Calculated properties

amorphous InGaZnO4 generated with a cooling rate of 3 K/ps, O atom (bonded to 2 In and 2 Ga; 3.35 Å from the defect) at an O vacancy holding one H (charge +1; as H on metal; the missing O was bonded to 1 In, 1 Ga and 1 Zn; nearest metals Ga at 1.9 Å, Zn at 1.9 Å, In at 2.2 Å, Ga at 3.5 Å and Ga at 3.5 Å) by r2SCAN meta-GGA (remark: such values missed their lab check; a learned potential made the glass) → oxygen-17 quadrupolar coupling C_Q 2.40 MHz, EFG asymmetry parameter η 0.20
amorphous In-Ga-Zn oxide (In:Ga:Zn = 3:2:1), O atom (bonded to 1 In and 3 Ga; to 3 Ga without the defect; 2.56 Å from the defect) at interstitial H (charge +1; as a hydroxyl; nearest metals Ga at 2.4 Å, Ga at 2.6 Å, Ga at 2.6 Å, In at 2.6 Å and In at 2.9 Å) by r2SCAN meta-GGA (remark: such values missed their lab check; a learned potential made the glass) → oxygen-17 quadrupolar coupling C_Q 3.95 MHz, EFG asymmetry parameter η 0.85